{"formula": "reconstructed (001) facet of bare monoclinic HfO2", "case": "recoil ejection of O from the surface, O sitting 1.59 Å below the top atom, 3-fold coordinated to substrate Hf, kicked straight out along the normal, lateral cell area 1.06 nm², 0 K", "xc": "RPBE on r2SCAN geometries", "remark": "not checked against measurements", "frozen-atom removal energy (to take neutral O far away with every atom frozen) [eV]": 9.08}